Computed values

With WC, we obtain for NaLiB12C2 (space group Pm) (remark: doubtful: it includes the strain energy of another functional's geometry) an alloy formation enthalpy from the Amm2 parent compounds LiB₆C and NaB₆C of 0.373 meV atom⁻¹.